{"compound": "3 nm HfO₂/1.6 nm SiO₂ gate stack with a +0.4 V dipole layer and a 4-fold coordinated vacancy next to aluminum in the HfO₂", "method": "HSE06 trap levels in multiphonon rate equations with Poisson's equation", "common logarithm of the drift in threshold voltage in mV": -0.383}